1. AlEt3 adsorbed on Si(100)-(2×1), with one OH and one H on each dimer, and every OH on the same side of the row, molecularly adsorbed at 0.85 per nm²: r2SCAN+rVV10 surface preparation energy (distortion to the adsorption geometry) 0.16 eV, adsorbate strain energy (distortion/interaction analysis) 0.32 eV, adsorbate-slab interaction energy, excluding deformation energies -1.89 eV, nonlocal vdW term of the adsorption energy -0.46 eV
2. XeF2 adsorbed on dried amorphous SiO2, with strained, exposed Si and 1.4 free OH per nm², coverage 0.69 per nm², intact: r2SCAN+rVV10 (remark: one small patch, and a learned potential made the glass; the surface is metastable, as it has a lower form; at best metastable, as a reacted form is lower in r2SCAN+rVV10) surface preparation energy (distortion to the adsorption geometry) 0.88 eV, adsorbate strain energy (distortion/interaction analysis) 0.32 eV, adsorbate-slab interaction energy, excluding deformation energies -2.13 eV, nonlocal vdW term of the adsorption energy -0.24 eV, adsorption ΔZPE 0.04 eV, maximum harmonic frequency of the adsorbate 582 cm-1
3. SiMe3(OMe) adsorbed on amorphous HfO2 with 6.7 OH per nm², coverage 0.84 per nm², intact: r2SCAN+rVV10 (remark: one small patch, and a learned potential made the glass) surface preparation energy (distortion to the adsorption geometry) 0.22 eV, adsorbate strain energy (distortion/interaction analysis) 0.13 eV, adsorbate-slab interaction energy, excluding deformation energies -1.63 eV, nonlocal vdW term of the adsorption energy -0.60 eV
4. GaMe2Cl adsorbed on hydroxylated α-Al2O3(0001), with 15.3 bridging OH per nm², molecularly adsorbed at 0.73 per nm²: r2SCAN+rVV10 surface preparation energy (distortion to the adsorption geometry) 0.41 eV, adsorbate strain energy (distortion/interaction analysis) 0.69 eV, adsorbate-slab interaction energy, excluding deformation energies -2.61 eV, nonlocal vdW term of the adsorption energy -0.41 eV
5. benzotriazole adsorbed on amorphous Si3N4 with 4.3 NH2 and 4.3 NH per nm², molecularly adsorbed at 0.86 per nm²: r2SCAN+rVV10 (remark: one small patch, and a learned potential made the glass; the surface is metastable, as it has a lower form) surface preparation energy (distortion to the adsorption geometry) 0.14 eV, adsorbate strain energy (distortion/interaction analysis) 0.07 eV, adsorbate-slab interaction energy, excluding deformation energies -1.27 eV, nonlocal vdW term of the adsorption energy -0.41 eV
6. O2 adsorbed on Ru(0001) precovered with 1 ML H in fcc hollows, molecularly adsorbed at 0.99 per nm²: r2SCAN+rVV10 (remark: at best metastable, as a reacted form is lower in r2SCAN+rVV10; a bond of the surface opens) surface preparation energy (distortion to the adsorption geometry) 1.03 eV, adsorbate strain energy (distortion/interaction analysis) 0.95 eV, adsorbate-slab interaction energy, excluding deformation energies -2.62 eV, nonlocal vdW term of the adsorption energy -0.21 eV, adsorption ΔZPE 0.06 eV, maximum harmonic frequency of the adsorbate 850 cm-1